Crystal	System	Theory	Remark	Al 2p3/2 XPS binding energy referred to the vacuum level of the surface before adsorption and calibrated to a single measured peak [eV]
clean α-Al2O3(0001) surface	surface Al atom (bonded to 3 O, and to Cl of the adsorbate; 0.3 Å above the adsorbate-free surface's top heavy atom) beside intact adsorbed SiMe3Cl, areal coverage of 0.73 per square nanometer	PBEsol ΔSCF on r²SCAN+rVV10 geometries	its lab check passed, but had no case like this; its calibration, in a metal, may not carry over; at best metastable, as a reacted form is lower	78.53